With HSE, we obtain for monoclinic ZrNbSe4 (P2/m) (ε_[001] = -3%, uniaxial) a near-Fermi-level density of states (DOS, window half-width ≈ 0.2 eV) of 0.295 states/eV per atom.